DFT results

Rb2RhInH6 (space group Fm-3m, no. 225) / DD-r2SCANH with spin-orbit coupling / DD-r2SCANH minimum direct gap minus fundamental gap 0.00 eV
RbBa4Sb3O (space group I4/mcm, no. 140) / DD-r2SCANH with spin-orbit coupling / DD-r2SCANH minimum direct gap minus fundamental gap 0.11 eV
KNaAs2H4 (space group C2, no. 5) / DD-r2SCANH with spin-orbit coupling / DD-r2SCANH minimum direct gap minus fundamental gap 0.00 eV
LiZnSb (space group F-43m) / DD-r2SCANH with spin-orbit coupling / DD-r2SCANH minimum direct gap minus fundamental gap 0.49 eV